| Compound | Method | Remark | Top optical phonon [cm⁻¹] |
|---|---|---|---|
| cotunnite-type stannous chloride | r2SCAN | without LO-TO splitting | 258 |